DFT results

We ran r²SCAN with half a core hole on an O atom (of a hydroxyl; neighbours Zn at 2.03 Å (which has 4 O), Zn at 2.12 Å (5 O), In at 2.14 Å (5 O); H at 0.995 Å; 1.0 Å from the defect) at interstitial H (charge +1; as a hydroxyl; nearest metals Zn at 2.4 Å, Zn at 2.4 Å, Zn at 2.4 Å, Zn at 2.6 Å and In at 2.7 Å) in amorphous indium gallium zinc oxide with an atomic ratio of In:Ga:Zn = 1:1:4 (remark: such values missed their lab check; a learned potential made the glass; includes a lasting rearrangement of the glass) and found that its shift of the onset of the O K-edge absorption (relative to the same atom without the defect) is 1.53 eV and its shift of the centroid of the O K-edge absorption (relative to the same atom without the defect) is 1.65 eV.